Simulation summary

clean Si(001)-2x1 with its in-plane lattice constant changed by +1.5%, reaction Ge2H6(g) → GeH3* + GeH3* (dissociative adsorption; the two halves go to facing atoms of two dimer rows) at whichever two nearby dimer atoms give the lowest path (bare Si and bare Si), 2.44 nm² cell by r2SCAN+rVV10 → zero-point vibrational energy (ZPVE) correction to the barrier height, measured from the adsorbed state 0.00 eV, ZPE(TS) − ZPE(separated reactants) -0.01 eV, change in zero-point energy on adsorption, before reaction 0.00 eV
α-cristobalite SiO2(101) with 4.9 single silanols per nm², etch step (*O)2HfF2 + HF(g) → (*O)HfF3 + *OH (HF breaking the Hf-O back bond; once the site has reacted with 1 HF; Hf in place of the reacting Si atom; the site also has a dative bond to *OH), 1.63 nm² cell by r2SCAN+rVV10 (remark: the saddle covers only part of the step) → ZPE correction to Ea (adsorbed state → TS) -0.07 eV, ΔZPE (separated reactants → TS) 0.01 eV
clean Si(001)-(2×1) surface, reaction SiH3Cl(g) → SiH2Cl* + H* (dissociative adsorption) at the two atoms of one dimer (bare Ge and bare Ge), 2.36 nm² cell by r2SCAN+rVV10 → zero-point vibrational energy (ZPVE) correction to the barrier height, measured from the adsorbed state -0.05 eV, ZPE(TS) − ZPE(separated reactants) -0.02 eV, change in zero-point energy on adsorption, before reaction 0.02 eV, zero-point correction to ΔE_rxn, from the separated reactants to the product 0.02 eV